First-principles data

Calculations on the intermediate in the aqueous cleavage of the B-O bond of [B(OH)F2-OSiH3]⁻ (a cluster model of borosilicate glass) by F⁻ (3 further explicit waters, etchant at 1 mol/L, dissociative path; at this point: with the bond broken and nothing in its place) with B3LYP-D4/C-PCM (remark: continuum solvation is poor at so high a charge) yield an internuclear distance of the scissile B–O bond to the leaving group of 4.156 Å.

With B3LYP-D4/C-PCM, we obtain for the third transition state in the aqueous cleavage of the B-O bond of B(OH)2-OSi(OH)3 (a cluster model of borosilicate glass) by acid hydrolysis with H3O⁺ (3 further explicit waters, etchant at 1 mol/L, associative path; at this point: B-O breaks and H transfer) an internuclear distance of the scissile B–O bond to the leaving group of 1.924 Å and an imaginary frequency magnitude of 192 cm⁻¹.

With PBE0-D3(BJ), we obtain for gaseous B(OiPr)3 a d(B-O), centre to ligand of 1.364 Å, an IAO charge on the central B of 0.66 e and a QTAIM charge on the central B of 2.38 e.

Calculations on the third transition state in the aqueous cleavage of the B-O bond of B(OH)2-OB(OH)2 (a cluster model of B2O3) by acid hydrolysis with H3O⁺ (3 further explicit waters, etchant at 1 mol/L, associative path; at this point: B-O breaks and H transfer) with B3LYP-D4/C-PCM yield an internuclear distance of the scissile B–O bond to the leaving group of 1.915 Å and an imaginary frequency magnitude of 188 cm⁻¹.

With ωB97X-D3(BJ), we obtain for gaseous B(OH)2⁻ (singlet, anion of: dihydroxoboron) a central atom–ligand distance d(B–O) of 1.414 Å and an oxygen–boron–oxygen angle of 108 degrees.

With B3LYP-D4/C-PCM, we obtain for the intermediate in the aqueous cleavage of the B-O bond of B(OH)2-OSi(OH)3 (a cluster model of borosilicate glass) by F⁻ (3 further explicit waters, etchant at 1 mol/L, associative path; at this point: adduct) an internuclear distance of the scissile B–O bond to the leaving group of 1.452 Å, an internuclear separation R(B–F) of the new bond of 1.446 Å and an angle of the new bond relative to the bond to the leaving group of 108 degrees.

With ωB97X-D3(BJ), we obtain for the reactant complex of the gas-phase ligand exchange Ir(acac)(cod) + BH3 → IrH(cod) + BH2OC(CH3)(CHC(CH3)(O)) (singlet; acac: acetylacetonate, cod: 1,5-cyclooctadiene) a separation of the boron and oxygen atoms between which the reaction forms a bond of 2.98 Å and a MBO(B–O) for the bond formed during the reaction of 0.00.

Calculations on the second intermediate in the aqueous cleavage of the B-O bond of B(OH)2-OSi(OH)3 (a cluster model of borosilicate glass) by two HF (3 further explicit waters, etchant at 1 mol/L, its parts already together, associative path; at this point: adduct) with B3LYP-D4/C-PCM yield an internuclear distance of the scissile B–O bond to the leaving group of 1.424 Å, an internuclear separation R(B–F) of the new bond of 1.407 Å and an angle of the new bond relative to the bond to the leaving group of 111 degrees.